Computed values

Compound & Space group & Theory & Remark & ΔE$_{mix}$ vs. Fm$\bar{3}$m Fe$_{2}$CrMn and Fm$\bar{3}$m Fe$_{2}$MoMn [meV per atom] \\
\hline
Mn$_{3}$Mo$_{2}$CrFe$_{6}$ & Immm & GAM & doubtful: it includes the strain energy of another functional's geometry & 2.554 \\